Simulation summary

Task: estimate the DFT (r2SCAN) result for monoclinic AlGaIn2P4 (Pc).
Answer: lattice constant a 6.979 Å, lattice constant b 8.038 Å and lattice constant c 6.954 Å

Task: estimate the MS-PBEl result for monoclinic InZnCsP2 (C2/m).
Answer: hole mass (harmonic mean over directions) 0.721 m_e

Task: estimate the r²SCAN+D3(BJ) result for Bi substituting for Ta in Ta2WVS8 (P-6m2) (1 in 6).
Answer: density of states within about 0.4 eV of the Fermi level 0.299 states/eV per atom, spin polarisation near the Fermi level -9.91 % and largest spin moment on one atom 1.056 μB

Task: estimate the hybrid DFT (HSE06) result for tetragonal PtRh4 (I4/m).
Answer: density of states within about 0.4 eV of the Fermi level 1.006 states/eV per atom

Task: estimate the r²SCAN+D3(BJ) result for a substitutional O impurity at the C site in cubic Al2Mo3C (P4132) (1 in every 4 substituted).
Answer: density of states within about 0.4 eV of the Fermi level 0.639 states/eV per atom

Q: What does hybrid DFT (HSE06) give for a substitutional Sn impurity at the P site in tetragonal ZnLiPO4 (I-4) (1 in every 5 substituted) (remark: doubtful: it includes the strain energy of another functional's geometry)?
A: The substitution energy is 8.26 eV.

Task: estimate the BEEF-vdW result for a substitutional Ir impurity at the vanadium site in trigonal CV2 (P-3m1) (1 in every 18 substituted).
Answer: density of states within about 0.4 eV of the Fermi level 0.604 states/eV per atom

Task: estimate the DFT (r2SCAN) result for monoclinic Co11Fe (C2).
Answer: density of states within about 0.4 eV of the Fermi level 0.869 states/eV per atom, spin polarisation near the Fermi level -69.50 % and largest spin moment on one atom 2.832 μB

Q: What does DFT-PBEsol give for orthorhombic GeSi3C3Sn (Amm2)?
A: The density of states within about 0.4 eV of the Fermi level is 0.114 states/eV per atom.

Q: What does GLLB-SC give for an atomically thin sheet of monoclinic ZrTeS4 (C2/m) (3-layer stack) (remark: doubtful)?
A: The mean electron mass is 0.36 m_e.

Q: What does DFT-PBEsol give for tetragonal Zn4YSr3 (P4/mmm)?
A: The elastic constant C33 is 61.40 GPa, the elastic constant C44 is 26.73 GPa, the Poisson's ratio (Hill average) is 0.226, the longitudinal speed of sound in a polycrystal is 3.723 km/s, the transverse speed of sound in a polycrystal is 2.216 km/s and the elastic Debye temperature is 246.1 K.

Q: What does MACE-MPA-0 (machine-learned potential) give for monoclinic Cu2Sr3BaO6 (C2)?
A: The volume is 15.6 Å³/atom.

Task: estimate the DFT-PBEsol result for a (11-20) slab of hexagonal AlAg3 (P-6m2) (thickness t = 7.2 Å).
Answer: density of states within about 0.2 eV of the Fermi level 0.276 states/eV per atom

Q: What does hybrid DFT (HSE06) give for a (11-20) slab of trigonal NiCo2Ti2Si4 (P-3m1) (thickness t = 5.7 Å)?
A: The calculated band gap is 0.00 eV.

Q: What does DFT (LDA) give for In substituting for Mg in SrMg2Cu2Sn2 (R-3m) (1 in 8) (remark: doubtful: it includes the strain energy of another functional's geometry)?
A: The substitution energy is 0.52 eV.

Q: What does DFT (r2SCAN) give for trigonal AuPt2Ba6 (P-31m)?
A: The lattice constant a is 8.034 Å and the lattice constant c is 7.671 Å.

Q: What does DFT-PBEsol give for GaAlAsSb (Cm)?
A: The calculated widest gap near the Fermi level is 0.282 eV and the calculated gap between filled and empty levels is 0.282 eV.

Q: What does DFT (r2SCAN) give for a (110) slab of orthorhombic Pd3Tl2Se4 (Fmmm) (thickness t = 10.8 Å)?
A: The ionization energy is 4.99 eV.

Task: estimate the DFT (r2SCAN) result for a (11-20) slab of hexagonal AlGaZn2Zr2 (P-6m2) (thickness t = 4.3 Å).
Answer: surface energy 1.64 J/m2

Q: What does DFT (r2SCAN) give for a substitutional Ni impurity at the Zn site in chalcopyrite ZnGeAs2 (I-42d) (Ni doping level: 10%) (remark: doubtful: the moment doesn't fit the electron count, so bands are partly filled on this k-mesh)?
A: The calculated gap between filled and empty levels is 0.000 eV.

Q: What does HLE17 give for neutral Y on the Hf site in tetragonal HfYGe (P4/nmm) (24 atoms/cell)?
A: The density of states within about 0.4 eV of the Fermi level is 0.825 states/eV per atom.

Q: What does hybrid DFT (HSE06) give for orthorhombic VNbO5 (Pmn21)?
A: The energy of formation is -2.52 eV/atom.

Task: estimate the optB88-vdW result for a (100) slab of tetragonal ZnHfMg (P4/nmm) (thickness t = 6.4 Å).
Answer: density of states within about 0.2 eV of the Fermi level 0.761 states/eV per atom

Q: What does hybrid DFT (HSE06) give for a (100) slab of ordered In0.5Ga0.5N (thickness ≈ 8 Å, indexed as {11-20} in the underlying hexagonal cell)?
A: The electron affinity is 4.26 eV.

Q: What does DFT (r2SCAN) give for Si substituting for Ge in ZrRh3Ge2 (P63/mmc) (1 in 12)?
A: The lattice constant a is 4.243 Å, the lattice constant c is 11.72 Å, the mean distance from the doped site to its 7 nearest neighbours is 2.530 Å and the change in volume per atom is -0.371 %.

Q: What does HSE06+D3 give for Hf3Zr2S4Se6 (Cm)?
A: The volume is 24.7 Å³/atom.

Task: estimate the PET-OMAD-S (machine-learned potential) result for Ti4CSb2 (I4/mmm).
Answer: volume 16.9 Å³/atom

Q: What does HSEsol give for tetragonal CdPt5Si (P4/mmm)?
A: The volume is 15.4 Å³/atom.

Q: What does DFT-PBEsol give for rhombohedral AlCuF6 (R-3) (remark: without LO-TO splitting)?
A: The top optical phonon is 588 cm-1.

Task: estimate the DFT (r2SCAN) result for a neutral Zr vacancy in Zr2InGa2 (P4/mbm) (30-atom cell).
Answer: density of states within about 0.4 eV of the Fermi level 0.409 states/eV per atom

Q: What does DFT (r2SCAN) give for a (100) film of CaCo2Si2 (about 10 Å thick, with Pd for the outermost Co)?
A: The work function is 4.04 eV.

Task: estimate the hybrid DFT (HSE06) result for the neutral Sb vacancy in tetragonal GaGe2Sb (I-42d) (32 atoms/cell).
Answer: density of states within about 0.4 eV of the Fermi level 0.146 states/eV per atom